Simulation summary

- ZrHfSe$_2$Te$_2$ (P3m1): DFT (r2SCAN) density of states within about 0.2 eV of the Fermi level 0.099 states/eV per atom